Simulation summary

| Compound | System | Functional | Remark | Lower limit of log_10[R_uptake(Cu(111))/R_uptake(SiOCH)] at 250 °C | log10(uptake rate on Cu(111) / uptake rate on SiOCH) at 250 °C, upper limit |
|---|---|---|---|---|---|
| Cu(111) (bare) versus SiOCH, represented by methylated amorphous SiO2 with 2.8 Si–CH3 and 1.4 OH per nm² | initial uptake of RuO4 after the inhibitor (dimethylamino)dimethyl(octyl)silane (100 Pa; a full layer wherever it stays), 10 Pa precursor partial pressure | transition-state theory on rev-vdW-DF2//r2SCAN+rVV10 (no better than guessing on published processes) | this method missed its lab check on sticking probabilities; first steps on ideal surfaces, not a film's selectivity; one patch of a glass that a learned potential made; the limits are for a further step that takes 1 s or no time; the slab may have a lower form; this approach missed its lab check on selectivity; uptake on Cu(111) may be too high; uptake on SiOCH may be too low | 9.2 | 12.1 |